First-principles data

Task: estimate the HSE06 hybrid DFT result for magnesium scandium titanium nitride (MgScTi₂N) in P4/mmm (remark: without LO-TO splitting).
Answer: highest-frequency Γ mode without LO–TO splitting 576 cm-1

Q: What does AM05 give for Sn₂Cd₂SSe₃ in R3m?
A: The theoretical bandgap energy is 0.00 eV.

Task: estimate the HSEsol result for In4RhCu in I422.
Answer: frequency of the lowest Γ-point optical mode (negative values denote imaginary frequencies) 83.72 cm-1

Task: estimate the r2SCAN meta-GGA result for Cd₄HgSeTe₄ in Imm2.
Answer: hole effective mass (harmonic mean over directions) 0.186 m₀

Q: What does optB88-vdW give for Cd₃Sn₃S₂Se₄ in P-3m1 (remark: doubtful: it includes the strain energy of another functional's geometry)?
A: The E_f is -0.53 eV atom⁻¹.

Task: estimate the vdW-DF-cx result for manganese zinc germanide (MnZnGe) in I4/mmm.
Answer: DOS near EF (about ±0.4 eV) 0.453 states/eV per atom, spin polarization near the Fermi level -25.80 % and highest spin magnetic moment among all atomic sites 2.267 μ_B

Task: estimate the r2SCAN meta-GGA result for radium magnesium fluoride (Ra₂MgF₆) in I4/mmm.
Answer: volume per atom 15.8 A^3/atom

Q: What does rVV10 give for SnPS₃ in R-3 (-1% uniaxial strain along [11-20]) (remark: without LO-TO splitting)?
A: The highest-frequency Γ mode without LO–TO splitting is 518 cm-1.

Task: estimate the r²SCAN+SOC result for CoTe in P63/mmc (on the lattice of CrTe).
Answer: theoretical bandgap energy 0.00 eV

Q: What does Hartree-Fock give for SrAgAsO₄ in Cmcm?
A: The volume per atom is 16.0 A^3/atom.

Task: estimate the SOGGA result for PdIn in Pm-3m (+1.5% uniaxial strain along [111]) (remark: without LO-TO splitting).
Answer: highest-frequency Γ mode without LO–TO splitting 156 cm-1

Task: estimate the HISS result for MgHg6Se6Te in R3m.
Answer: theoretical bandgap energy 0.36 eV

Q: What does DFT (PBEsol) give for intermetallic Ti₃Mo in Imma?
A: The volume per atom is 15.8 A^3/atom.

Task: estimate the HSE06 hybrid DFT result for Ca4TeSeF4 in Cmmm (+3% biaxial strain in the (001) plane).
Answer: theoretical Eg^dir 3.037 eV, E_strained − E_unstrained 10.23 meV/atom and ⟨σ∥⟩ (tension positive) 2.803 GPa

Q: What does r²SCAN+D3(BJ) give for PbBrI in R-3m (-2% biaxial strain in the (0001) plane)?
A: The volume per atom is 38.4 A^3/atom.

Q: What does r2SCAN meta-GGA give for Sr3PbS in Pm-3m?
A: The volume per atom is 36.5 A^3/atom.

Q: What does DFT (PBEsol) give for intermetallic TiRuAl₂ in P-6m2?
A: The E_f is -0.36 eV atom⁻¹.

Q: What does r2SCAN meta-GGA give for InGa₃P₃As in R3m?
A: The volumetric mass density is 4.602 g/cc, the mean nearest-neighbour distance is 2.406 angstrom, the cell parameter a is 3.962 angstrom, the unit cell dimension c is 39.16 angstrom and the As-site bond length averaged over the 4 nearest neighbours is 2.512 angstrom.

Task: estimate the HSE06 hybrid DFT result for potassium indium oxide (KInO₂) in R-3m.
Answer: theoretical bandgap energy 3.74 eV

Q: What does DD-RSH-CAM give for barium titanium palladium oxide (Ba₂TiPdO₆) in Fm-3m?
A: The theoretical Eg^dir is 2.524 eV.

Q: What does DFT (PBEsol) give for TiVC2 in R3m?
A: The theoretical bandgap energy is 0.00 eV.

Q: What does SevenNet-0 (machine-learned potential) give for intermetallic Ta₅Pt₂ in I4/mmm (remark: without LO-TO splitting)?
A: The highest-frequency Γ mode without LO–TO splitting is 143 cm-1.

Q: What does DFT (PBEsol) give for Ac₄Se₃STe₂ in Cm (+1% uniaxial strain along [010])?
A: The volume per atom is 33.9 A^3/atom.

Task: estimate the HSE06 hybrid DFT result for Heusler HfCo₂Sn in Fm-3m.
Answer: DOS near EF (about ±0.2 eV) 0.244 states/eV per atom, spin polarization near the Fermi level -7.93 % and highest spin magnetic moment among all atomic sites 1.422 μ_B